| crystal | space group | system | measured | method | remark | result |
|---|---|---|---|---|---|---|
| Nb$_{5}$Ti | P2/m | cell parameters taken from ZrNb$_{5}$ | - | r2SCAN | - | electronic density of states near the Fermi level (within about 0.2 eV) 1.543 states/eV per atom |
| NiPdGe$_{2}$ | P2$_{1}$/m | (001) in-plane biaxial strain of +3% | - | PBEsol | - | electronic density of states near the Fermi level (within about 0.2 eV) 0.296 states/eV per atom; strain energy per atom 13.82 meV per atom; average in-plane stress (tensile positive) 5.016 GPa |
| Pd3In4 | I4/mmm | on the lattice of Ag3In4 | - | LDA | - | electronic density of states near the Fermi level (within about 0.2 eV) 0.497 states/eV per atom |
| In$_{3}$N$_{2}$As | Imm2 | - | - | PBE | - | electronic density of states near the Fermi level (within about 0.2 eV) 0.096 states/eV per atom |
| NbS2 | - | sheet | - | PBEsol | - | electronic density of states near the Fermi level (within about 0.2 eV) 0.839 states/eV per atom; mean 2D Young's modulus 93.74 N/m |
| VZn3 | Pm-3m | - | - | LDA | - | electronic density of states near the Fermi level (within about 0.2 eV) 0.473 states/eV per atom; avg. Fermi velocity v$_{F}$ 3.734 10⁵ m/s |
| cubic Laves phase BiAu$_{2}$ | - | at a pressure of 1 GPa | - | rVV10 | - | electronic density of states near the Fermi level (within about 0.2 eV) 0.236 states/eV per atom |
| TiZrGe$_{2}$ | R-3m | +0.8% uniaxial deformation along [0001] | - | LDA | - | electronic density of states near the Fermi level (within about 0.2 eV) 0.291 states/eV per atom |
| AgRu | Cmmm | - | - | PBE | - | electronic density of states near the Fermi level (within about 0.2 eV) 1.265 states/eV per atom; avg. Fermi velocity v$_{F}$ 3.730 10⁵ m/s; maximum local spin moment 0.526 Bohr magnetons |
| RuHfSn$_{2}$O$_{6}$ | C2/m | - | - | TPSS | - | electronic density of states near the Fermi level (within about 0.2 eV) 0.340 states/eV per atom; spin polarization near E$_{F}$ -79.75 %; maximum local spin moment 1.283 Bohr magnetons |
| VZrS$_{2}$Se$_{2}$ | Pm | -1% uniaxial deformation along [001] | - | LDA | - | electronic density of states near the Fermi level (within about 0.2 eV) 0.622 states/eV per atom; spin polarization near E$_{F}$ 39.93 %; maximum local spin moment 0.698 Bohr magnetons |
| NiTi$_{2}$TaSi$_{4}$ | Pm | - | - | LAK | doubtful: the average over energy may be far from the value at the Fermi level itself, and can even change the other way | electronic density of states near the Fermi level (within about 0.2 eV) 0.453 states/eV per atom |
| SnFe$_{2}$BaO$_{6}$ | P4/mmm | at a pressure of 1.5 GPa | - | PBE | - | electronic density of states near the Fermi level (within about 0.2 eV) 0.345 states/eV per atom; spin polarization near E$_{F}$ 10.02 %; maximum local spin moment 2.980 Bohr magnetons |
| fcc Ni | - | - | shear modulus 80 GPa, Young's modulus 207 GPa, C11 246.5 GPa (fcc) | PBE | - | electronic density of states near the Fermi level (within about 0.2 eV) 1.697 states/eV per atom; avg. Fermi velocity v$_{F}$ 2.756 10⁵ m/s; spin polarization near E$_{F}$ -79.50 %; Voigt–Reuss–Hill shear modulus 93.59 GPa; E$_{Hill}$ 242.3 GPa; elastic modulus C$_{11}$ 273.5 GPa |
| Al$_{4}$Ni$_{2}$CoRu | R-3m | +1.6% equibiaxial strain in (0001), other strain components zero | - | revPBE | - | electronic density of states near the Fermi level (within about 0.2 eV) 0.434 states/eV per atom; spin polarization near E$_{F}$ 12.78 %; maximum local spin moment 0.846 Bohr magnetons |
| Ni$_{3}$PtGeSi$_{3}$ | Pm | -3% uniaxial deformation along [001] | - | LDA | - | electronic density of states near the Fermi level (within about 0.2 eV) 0.291 states/eV per atom |
| ZnCuO$_{2}$ | P3m1 | - | - | PBE | - | electronic density of states near the Fermi level (within about 0.2 eV) 0.702 states/eV per atom |
| ZrPdAuIn | P4mm | - | - | LDA | - | electronic density of states near the Fermi level (within about 0.2 eV) 0.463 states/eV per atom; avg. Fermi velocity v$_{F}$ 5.182 10⁵ m/s |
| antifluorite SnMg$_{2}$ | - | - | - | PBE | doubtful | electronic density of states near the Fermi level (within about 0.2 eV) 0.099 states/eV per atom |
| NbAl$_{2}$ | P6/mmm | - | - | PBE | - | electronic density of states near the Fermi level (within about 0.2 eV) 0.597 states/eV per atom; avg. Fermi velocity v$_{F}$ 4.345 10⁵ m/s |
| Hg$_{3}$CdSeTe$_{3}$ | P4/mmm | - | - | PBEsol+D3(BJ) | - | electronic density of states near the Fermi level (within about 0.2 eV) 0.505 states/eV per atom |
| FeMn$_{3}$Si$_{4}$ | R3 | - | - | r2SCAN | - | electronic density of states near the Fermi level (within about 0.2 eV) 0.367 states/eV per atom; spin polarization near E$_{F}$ -47.66 %; maximum local spin moment 2.204 Bohr magnetons |
| TiSe$_{2}$ | - | 2D sheet, isotropic in-plane strain of +1.5% | - | r2SCAN | - | electronic density of states near the Fermi level (within about 0.2 eV) 0.128 states/eV per atom; strain energy per atom 3.474 meV per atom; average in-plane stress (tensile positive) 1.227 N/m |
| TlZnLuC$_{2}$ | P-4m2 | - | - | rev-vdW-DF2 | doubtful | electronic density of states near the Fermi level (within about 0.2 eV) 0.311 states/eV per atom |